Simulation summary

r²SCAN run on Sn at the Σ13 (431)[1̄11] STGB in bcc Mo, one impurity atom per 1.01 nm² (remark: not checked against measurements) finished: free-surface segregation energy from a substitutional site in bulk Mo (negative if bound) (solute left where the cleavage finds it) = -2.37 eV
r²SCAN run on F at the coincidence boundary between Mo (001) and TiN (001), one solute atom per 0.79 nm², with TiN strained -0.7% and -0.7% to fit a 8:9 surface-cell match at 45° rotation (remark: not checked against measurements; an idealized interface, with no sites tried inside the TiN) finished: free-surface segregation energy from a substitutional site in bulk Mo (negative if bound) (solute on the Mo fracture surface) = -5.95 eV